PBEsol ΔSCF on r2SCAN+rVV10 geometries run on hydroxylated (-111) face of monoclinic-phase HfO2 bearing 2.3 terminal and 2.3 bridging OH groups per square nanometer, C atom (bonded to 2 H, C and S) of intact adsorbed EtSH, areal coverage of 0.76 per square nanometer (remark: not checked against measurements) finished: core-level C 1s binding-energy shift (relative to C bonded to 2 H, C and S in gaseous EtSH) = -1.17 eV
HSE06 ΔSCF on r2SCAN geometries run on sapphire (alumina), C on the O site (CO), charge -2, atom: C with 5 Al at 1.88 to 2.00 Å, part of the defect (remark: such values missed their lab check) finished: C 1s XPS chemical shift vs. C on the Al site (q = +1) = -13.14 eV
HSE06 ΔSCF on r2SCAN geometries run on monoclinic gallium oxide, Ge–C complex (GeGa–CO), charge +1, on the O site with 3 Ga at 1.84 to 1.94 Å and the Ga site with 4 O at 1.84 to 1.87 Å, atom: C with 1 O at 1.58 Å, 1 Ge at 1.91 Å and 2 Ga at 1.96 to 2.00 Å, part of the defect (remark: such values missed their lab check) finished: C 1s binding energy minus that of interstitial carbon in charge state +4 = -7.71 eV
PBEsol ΔSCF on r2SCAN+rVV10 geometries run on unpassivated silicon (100) in the p(2×2) tilted-dimer structure, C atom (bonded to 2 C and O) of intact adsorbed acetylacetone (enol), areal coverage of 0.85 per square nanometer (remark: not checked against measurements; at best metastable, as a reacted form is lower; less sure, as electrons probably drifted into a level that the hole pulls down) finished: ΔEb(C 1s) relative to the C site in an isolated Hacac molecule bonded to O and 2 C (non-H neighbors at 1.25, 1.43 and 1.50 Å) = -1.81 eV
PBEsol ΔSCF on r2SCAN+rVV10 geometries run on amorphous SiO2 bearing 4.1 OH groups per square nanometer, C atom (in a molecule with no bond to the surface; bonded to O and Co; one of 6 alike) of intact adsorbed dicobalt hexacarbonyl tert-butylacetylene, areal coverage of 0.69 per square nanometer (remark: not checked against measurements; one small patch, and a learned potential made the glass; the surface is metastable, as it has a lower form; less sure, as electrons probably drifted into a level that the hole pulls down) finished: core-level C 1s binding-energy shift (relative to C bonded to O and Co in gaseous CCTBA) = -0.52 eV
PBEsol ΔSCF on r2SCAN geometries run on 2H-tungsten disulfide, H–C complex (H_i–C_S), 2H polytype, at the measured lattice, charge -1, atom: C with 1 H at 1.09 Å and 3 W at 2.11 Å, part of the defect (remark: such values missed their lab check) finished: C 1s XPS chemical shift vs. C on the S site (q = -2) = 1.05 eV
r2SCAN ΔSCF on r2SCAN+rVV10 geometries run on Ir(111), with a quarter layer of O in fcc hollows (2×2), C atom (in C6H19N3Si; bonded to 3 H and N; one of 6 alike) of reacted SiH(NMe2)3 (rearranged), coverage 0.98 per nm² (remark: not checked against measurements; other products may be lower) finished: C 1s core-level shift relative to C bonded to 3 H and N in gas-phase SiH(NMe2)3, with the work function of the adsorbate-free surface added = 0.21 eV, initial-state part of the C 1s shift (relative to C bonded to 3 H and N in gaseous SiH(NMe2)3, after adding the adsorbate-free surface's work function) = 2.48 eV, final-state (screening) part of the C 1s shift (relative to C bonded to 3 H and N in gaseous SiH(NMe2)3, after adding the adsorbate-free surface's work function) = -2.27 eV
PBEsol ΔSCF on r2SCAN+rVV10 geometries run on clean Ru(0001), C atom (bonded to H, O and C, and to 2 Ru of the surface) of intact adsorbed butanal, areal coverage of 0.99 per square nanometer (remark: not checked against measurements) finished: core-level C 1s binding-energy shift (relative to C bonded to H, O and C in gaseous butanal, after adding the adsorbate-free surface's work function) = -2.73 eV
HSE06 ΔSCF on r2SCAN+rVV10 geometries run on bare Si0.5Ge0.5(100) in the p(2×2) buckled-dimer reconstruction, C atom (in C4H12NSi; bonded to 3 H and Si; one of 2 alike) of reacted SiMe2(NMe2)2 (split into C4H12NSi (on Ge and Si) and C2H6N (on Si)), areal coverage of 0.82 per square nanometer (remark: not checked against measurements; one random arrangement of the alloy; other products may be lower) finished: carbon 1s core-level shift (CLS) vs. the C atom with 3 H and one Si as nearest neighbours in the free SiMe2(NMe2)2 molecule = 0.12 eV
PBEsol ΔSCF on r2SCAN+rVV10 geometries run on bare amorphous InGaZnO4, C atom (bonded to 3 H and C; 2.1 Å above the adsorbate-free surface's top heavy atom) of intact adsorbed InEt3, coverage 0.86 per nm² (remark: not checked against measurements; one small patch, and a learned potential made the glass; at best metastable, as a reacted form is lower) finished: core-level C 1s binding-energy shift (relative to C bonded to 3 H and C in gaseous InEt3) = -0.27 eV
r2SCAN ΔSCF on r2SCAN+rVV10 geometries run on Mo(110), with half a layer of O in threefold hollows (2×1), C atom (bonded to 2 H, O and C) of intact adsorbed EtOH, coverage 0.89 per nm² (remark: not checked against measurements) finished: core-level C 1s binding-energy shift (relative to C bonded to 2 H, O and C in gaseous EtOH, after adding the adsorbate-free surface's work function) = -0.39 eV, initial-state part of the C 1s shift (relative to C bonded to 2 H, O and C in gaseous EtOH, after adding the adsorbate-free surface's work function) = 1.98 eV, final-state (screening) part of the C 1s shift (relative to C bonded to 2 H, O and C in gaseous EtOH, after adding the adsorbate-free surface's work function) = -2.37 eV
r2SCAN ΔSCF on r2SCAN+rVV10 geometries run on clean Pt(111), C atom (in C9H9O3Ru; bonded to 3 H and C) of the adsorbed product of the step Ru(dmbd)(CO)3 → C9H9O3Ru* + H* (Ru(dmbd)(CO)3 dissociates at a C-H bond of one of the diene's methyls; dmbd = 2,3-dimethylbutadiene), areal coverage of 0.94 per square nanometer (remark: not checked against measurements; the program warned about the relaxation's electronic state; the product may have lower forms) finished: core-level C 1s binding-energy shift (relative to C bonded to 3 H and C in gaseous Ru(dmbd)(CO)3, after adding the adsorbate-free surface's work function) = -1.11 eV, initial-state part of the C 1s shift (relative to C bonded to 3 H and C in gaseous Ru(dmbd)(CO)3, after adding the adsorbate-free surface's work function) = 1.11 eV, final-state (screening) part of the C 1s shift (relative to C bonded to 3 H and C in gaseous Ru(dmbd)(CO)3, after adding the adsorbate-free surface's work function) = -2.22 eV
HSE06 ΔSCF on r2SCAN+rVV10 geometries run on amorphous Si3N4 with 4.3 NH2 and 4.3 NH per nm², C atom (in C5HF6O2, which has no bond to the surface; bonded to O and 2 C; one of 2 alike) of reacted hexafluoroacetylacetone (enol) (split into C5HF6O2 (with no bond to the surface) and H (on N)), coverage 0.86 per nm² (remark: not checked against measurements; one small patch, and a learned potential made the glass; the surface is metastable, as it has a lower form; other products may be lower; less sure, as electrons probably drifted into a level that the hole pulls down) finished: C 1s binding energy shift relative to C bonded to O and 2 C in gas-phase Hhfac (heavy-atom neighbors at 1.23, 1.43 and 1.54 Å) = -3.33 eV
PBEsol ΔSCF on r2SCAN+rVV10 geometries run on clean (001)-oriented C54 TiSi2 surface, C atom (bonded to H and 2 C) of intact adsorbed acetylacetone (enol), areal coverage of 0.64 per square nanometer (remark: not checked against measurements; the thin slab distorts; the surface is metastable, as it has a lower form) finished: core-level C 1s binding-energy shift (relative to C bonded to H and 2 C in gaseous Hacac, after adding the adsorbate-free surface's work function) = -2.10 eV
r2SCAN ΔSCF on r2SCAN+rVV10 geometries run on clean Co(0001), C atom (in C6H6N; bonded to N and 2 C, and to Co of the surface) of the adsorbed product of the step aniline → NHPh* + H* (aniline dissociates at a bond to H), areal coverage of 1.19 per square nanometer (remark: not checked against measurements; the product may have lower forms) finished: core-level C 1s binding-energy shift (relative to C bonded to N and 2 C in gaseous aniline, after adding the adsorbate-free surface's work function) = -0.98 eV, initial-state part of the C 1s shift (relative to C bonded to N and 2 C in gaseous aniline, after adding the adsorbate-free surface's work function) = 2.04 eV, final-state (screening) part of the C 1s shift (relative to C bonded to N and 2 C in gaseous aniline, after adding the adsorbate-free surface's work function) = -3.02 eV
PBEsol ΔSCF on r2SCAN+rVV10 geometries run on clean Rh(111), C atom (bonded to 2 F, and to 2 Rh of the surface) of intact adsorbed CF2, areal coverage of 1.01 per square nanometer (remark: not checked against measurements) finished: C 1s chemical shift from carbon bonded to 2 F in the free CF2 molecule, vacuum-referenced by adding the adsorbate-free surface's work function = -5.72 eV
r2SCAN ΔSCF on r2SCAN+rVV10 geometries run on clean (100) surface of TiN, C atom (bonded to 3 F and C) of intact adsorbed CF3COOH, areal coverage of 0.86 per square nanometer (remark: not checked against measurements; at best metastable, as a reacted form is lower) finished: C 1s XPS chemical shift vs. C bonded to 3 F and C in CF3COOH vapor with the adsorbate-free substrate's work function added = -3.63 eV, initial-state contribution to the C 1s core-level shift relative to C bonded to 3 F and C in gas-phase CF3COOH (work function of the adsorbate-free surface added) = -0.86 eV, C 1s final-state shift vs. C bonded to 3 F and one C in gas-phase CF3COOH after addition of the adsorbate-free substrate's work function = -2.77 eV
r2SCAN ΔSCF on r2SCAN+rVV10 geometries run on clean Cu(111), C atom (bonded to 2 H and C, and to Cu of the surface; one of 2 alike) of intact adsorbed C2H4, areal coverage of 1.14 per square nanometer (remark: not checked against measurements) finished: C 1s XPS chemical shift vs. C bonded to 2 H and C in C2H4 vapor with the adsorbate-free substrate's work function added = -1.98 eV, initial-state contribution to the C 1s core-level shift relative to C bonded to 2 H and C in gas-phase C2H4 (work function of the adsorbate-free surface added) = 1.79 eV, C 1s final-state shift vs. C bonded to 2 H and one C in gas-phase C2H4 after addition of the adsorbate-free substrate's work function = -3.77 eV
PBEsol ΔSCF on r2SCAN+rVV10 geometries run on bare cubic TaN(100), distorted, C atom (bonded to O and Mo; one of 4 alike) of intact adsorbed Mo(CO)6, coverage 0.65 per nm² (remark: not checked against measurements; the thin slab distorts; the surface is metastable, as it has a lower form; the slab is probably too thin, so it may be 0.4 eV off) finished: C 1s core-level shift (work function of the adsorbate-free surface added) with respect to C bound to O and Mo in gaseous molybdenum hexacarbonyl = -3.71 eV
r2SCAN ΔSCF on HSE06 geometries run on SiO2/4H-SiC stack with (0001) and (000-1) interfaces (model 4), C atom (bonded to 1 C at 1.53 Å and 3 Si at 1.98 to 1.99 Å; 1.6 Å from the defect's centre; 3.2 Å into the 4H-SiC from the interface at the C face (000-1) of 4H-SiC) at a Si vacancy (charge +2; 3.9 Å into the 4H-SiC from the interface at the C face (000-1) of 4H-SiC) in a stack (remark: atoms' shifts narrowly missed their lab check; one small model of the interface; atoms move off their sites) finished: ΔEB(C 1s) relative to the same atom in the defect-free system = 1.79 eV